Calculated properties

Formula	Case	Functional	Length of the newly formed C–Al bond in the product [Å]	Length of the newly formed H–N bond in the product [Å]
clean (11-20) AlN	reaction C3H8(g) → CH(CH3)2* + H* (dissociative adsorption; CH(CH3)2 goes to the Al atom and H to the N atom) at two bonded surface atoms (bare Al and bare N), in-plane supercell area of 1.07 nm²	r2SCAN+rVV10	1.99	1.02